hydroxylated monoclinic ZrO2(-111), with 2.3 terminal OH, 2.3 bridging OH and 2.3 H2O per nm², reaction O-H* + Si2Cl6 → O-Si(SiCl3)Cl2* + HCl (first ligand exchange; SiCl3 = trichlorosilyl), 1.33 nm² cell by RPBE//r2SCAN+rVV10 (remark: r2SCAN+rVV10 missed its lab check on barriers; a higher saddle may lie on the way; other bonds change too; the saddle covers only a later part of the step) → Ea from the initial state of the path 0.38 eV, saddle-point energy relative to the reactant asymptote 0.39 eV, overall energy barrier including desorption (largest rise from any state to a subsequent one) 0.39 eV
zinc blende GaP, Si–Si defect pair (Si(Ga)–Si(Ga)), charge 0, Cs symmetry, local vibrational mode: the highest of 6, shared by the defect's Si and Si by r²SCAN (remark: the structure may be metastable in r2SCAN) → harmonic vibrational wavenumber 512 1/cm, ω_harm (64-site cell, 1 k-point) 516 1/cm, harmonic LVM frequency (²⁸Si → ³⁰Si at both defect Si atoms) 502 1/cm
zinc-blende Al0.75Sc0.25N co-doped with 2.08% Hf on the cation sublattice and 2.08% C on the anion sublattice, stress-free, Al35Sc12HfCN47 SQS supercell, one configuration by LDA (remark: not checked against measurements) → ΔE relative to wurtzite 103.2 meV per formula unit
non-crystalline In–Ga–Zn oxide with [In]:[Ga]:[Zn] = 1:3:6, Ga atom (bonded to 4 O; 3.92 Å from the defect) at an O vacancy holding two H (charge 0; as two H on metals; the missing O was bonded to 2 Ga and 1 Zn; nearest metals Ga at 1.8 Å, Ga at 1.9 Å, Zn at 2.5 Å, Ga at 2.6 Å and Zn at 3.2 Å) by LAK on r2SCAN geometries (remark: such values missed their lab check; a learned potential made the glass; the sign means little, as η is near 1) → ⁷¹Ga quadrupole coupling C_Q (eQV_zz/h) 16.2 MHz
Si-terminated ZrSi2(021) slab with one Zn atom substituted for Si in its uppermost atomic plane, axes labelled so that c < a < b by rev-vdW-DF2 (remark: metastable, as the impurity lies lower away from the site) → vertical position of Zn above the clean surface's outermost atoms 0.47 Å, off-centre displacement of the zinc atom 0.55 Å, nearest-neighbor Zn–Si distance 2.67 Å, nearest-neighbor Zn–Zr distance 2.86 Å, Bader effective charge of Zn -0.21 e, maximum displacement of the host atoms 0.15 Å
(111) surface of CoSi2, terminated by a Si-Co-Si trilayer and initially bare, after adsorbing 8.2 N per square nanometre, 1.10 nm^2 surface supercell by r2SCAN+rVV10 (remark: a rebuilt layer, which a real surface needn't reach; from a provisional projection) → mean ICOHP of the intact Si–Co back bonds before modification, for surface Si bonded to 2 N of the added atoms -2.11 eV, post-modification mean ICOHP of surviving back bonds to Co at surface Si bonded to 2 added N -2.39 eV
alpha-Al2O3 (R-3c), Hg on Al's site, net spin 2 μB at charge +1 and 1 μB at charge 0 by DD-r2SCAN (remark: such values missed their lab check) → 0 K emission peak width (FWHM) for capture of a CBM electron by the +1 charge state 0.64 eV, emission linewidth at 0 K for hole capture by the 0 charge state 0.59 eV
SiC (F-43m), in uniaxial strain normal to (111), lateral lattice held by HSE06 on r2SCAN geometries (remark: not checked against measurements) → ideal uniaxial strength at zero transverse strain (estimated at the strain where the r2SCAN stress peaks) 50.5 GPa
Ca/Nb co-substituted GaN in the layered hexagonal phase, kept flat, with cation-site fractions of 16.7% and 8.33%, respectively, stress-free, Ga36Ca8Nb4N48 SQS supercell, one configuration by LDA (remark: not checked against measurements) → a-axis lattice parameter 3.434 Å, c-axis length 4.579 Å
P21/c monoclinic phase of HfO2 with Sr dopants on 6.25% of cation sites and Nb co-dopants on 12.5%, stress-free, Hf26Nb4Sr2O64 SQS supercell, one configuration by GGA-PBEsol (remark: not checked against measurements) → ε∞ (mean) 5.15
an adlayer of SiCl on Rh(100), 1.16 nm² cell by r2SCAN+rVV10//rev-vdW-DF2 (remark: lies above a mixture of thinner and denser layers in rev-vdW-DF2) → average formation energy per adsorbate at a coverage of 3.4 nm⁻², relative to gas-phase SiH4, HCl and H2 -3.93 eV, average formation energy per adsorbate at a coverage of 5.2 nm⁻², relative to gas-phase SiH4, HCl and H2 -3.96 eV
amorphous In-Ga-O with In:Ga = 3:1, O atom (neighbours In at 2.14 Å (which has 4 O), In at 2.21 Å (6 O), In at 2.27 Å (5 O), In at 2.27 Å (6 O); 2.16 Å from the defect) at an O vacancy (charge +2; the missing O was bonded to 3 In and 1 Ga; nearest metals In at 2.1 Å, In at 2.2 Å, In at 2.6 Å, Ga at 2.6 Å and In at 3.6 Å) by r2SCAN with half a core hole (remark: such values missed their lab check; a learned potential made the glass) → shift in the O K-edge absorption threshold with respect to the same atom without the defect -0.22 eV, ΔE_centroid (O K-edge XAS, relative to the same atom without the defect) -0.49 eV